HSE06 run on tetragonal SrTiO₃, complex formed by aluminum incorporated on the titanium sublattice and fluorine incorporated on the oxygen sublattice (Al_Ti–F_O), charge +1, spin 1/2, on the O site with 4 Sr and 2 Ti at a mean 2.49 Å, about C1 symmetry, nucleus: O with 2 Ti at 1.93 to 1.99 Å and 2 Sr at 2.65 to 2.66 Å, 2.83 Å from the atom with the most spin (remark: some of the distortion may be the host's own) finished: site-projected net spin of p character (PAW sphere) = 0.027 electrons
r²SCAN run on amorphous In-Ga-Zn-O (In:Ga:Zn = 1:4:1), Zn atom (bonded to 4 O; 2.73 Å from the defect) at an O vacancy holding one H (charge +1; as H on metal; the missing O was bonded to 2 Ga; nearest metals Ga at 1.8 Å, Ga at 2.4 Å, Zn at 2.7 Å, Ga at 2.9 Å and Zn at 3.0 Å) (remark: not checked against measurements; a learned potential made the glass; without the cell's charged background, about 0.2 eV higher per unit of positive charge; with the core hole its sign may differ) finished: initial-state Zn 1s binding energy relative to the average for zinc in the defect-free film = 0.47 eV, defect-induced initial-state shift in the Zn 1s binding energy of the same atom = 0.20 eV
r²SCAN run on an As vacancy near the interface of pseudomorphic In0.5Al0.5As on In0.5Ga0.5As(001), 9.5 Å into the In0.5Ga0.5As from interface 2, at a site bonded to 2 Ga + 2 In (remark: one site in one model; not converged with the cell's size; the same calculation in HSE06 missed its lab check) finished: defect effective U parameter centered on charge state 0 = -0.05 eV, defect effective U parameter centered on charge state -1 = 0.41 eV
r²SCAN run on ZnSe (F-43m) with I replacing 1.56% of the Se atoms (3.4×10²⁰ cm⁻³), ordered array of charge-neutral dopants, undoped r2SCAN cell parameters, dopant point group -43m (remark: not checked against measurements) finished: average I nearest-neighbor distance = 2.784 Å, I off-center displacement = 0.00 Å, mean NN distance d_NN of the replaced atom (undoped host) = 2.454 Å